DFT results

YTiSb (P4/nmm)
functional: optB88-vdW
formation energy: -0.8 eV per atom

H6O2ICl (R3m)
functional: SevenNet-l3i5+D3(BJ) (machine-learned potential)
shear modulus (Hill average): 5.97 GPa
Young's modulus (Hill average): 15.55 GPa
elastic constant C11: 31.92 GPa
elastic constant C12: 14.98 GPa
elastic constant C13: 9.35 GPa
elastic constant C33: 10.64 GPa

Li3MoO3F3 (R3), at 3 GPa
functional: GGA-PBEsol
static dielectric constant: 9

Ba2TlNbO6 (Fm-3m)
functional: r²SCAN
volume: 15 Å³ per atom

Cu2OSe (Cc)
functional: r²SCAN
density: 6.173 g/cm³
mean distance to the nearest neighbour: 2.037 Å
β of the conventional cell: 123.2 °
mean distance from the Cu site to its 2 nearest neighbours: 1.937 Å

KVCl6 (F-43m)
functional: AM05
remark: doubtful
electron effective mass: 2.18 electron masses

Sr2RuH6 (Fm-3m)
functional: GGA-PBEsol
Poisson's ratio (Hill average): 0.238
longitudinal speed of sound in a polycrystal: 4.698 km/s
transverse speed of sound in a polycrystal: 2.756 km/s
elastic Debye temperature: 399.1 K

Al6PAs4Sb (P3m1), cell parameters taken from Ga6PAs4Sb
functional: HSE
calculated band gap: 1.2 eV

ZrNb2C2 (R-3m)
functional: MACE-MPA-0 (machine-learned potential)
volume: 14 Å³ per atom

K2CdGeSe4 (I-4)
functional: GGA-PBEsol
volume: 30 Å³ per atom

HfTiAl2 (Cmmm)
functional: LDA
density of states within about 0.4 eV of the Fermi level: 0.833 states/eV per atom

Ge2SiC (P3m1)
functional: optPBE-vdW
density of states within about 0.4 eV of the Fermi level: 0.156 states/eV per atom

Mg2OS (Pmmn), +0.8% (001) biaxial strain
functional: PBEsol on HSE06 bands + spin-orbit coupling
electron mobility at 300 K (mean over directions): 79.33 cm²/(V s)
electron mobility at 300 K (in the strained plane, on average): 85.92 cm²/(V s)
electron mobility at 300 K (normal to the strained plane): 66.15 cm²/(V s)

Zn2SnSiP4 (I-4)
functional: DD-r2SCANH
calculated band gap: 2.1 eV

RbKBaSrI6 (R3)
functional: r2SCAN+D4
hole mass (harmonic mean over directions): 1.118 m_e

Ca3AuN (Pm-3m), +2.4% uniaxial strain along [001]
functional: r²SCAN
remark: without LO-TO splitting
highest zone-center phonon: 347 cm⁻¹